Calculated properties

According to CCSD(T)//ωB97X-D3(BJ), the dissociative attachment process e + SO3 → O⁻ + SO2 in the gas phase (remark: not checked against measurements) has a thermodynamic threshold (T = 0 K) of 2.03 eV.